DFT results

Crystal & Space group & Case & Method & Remark & Distance from the Ce atom to its nearest neighbour, N (charge -4) [Å] & Displacement of the Ce atom from the lattice site (charge -4) [Å] \\
\hline
Si$_{2}$CN$_{4}$ & Aea2 & cerium incorporated on the carbon sublattice (CeC) & r²SCAN & this charge state isn't settled & 2.04 & 1.32 \\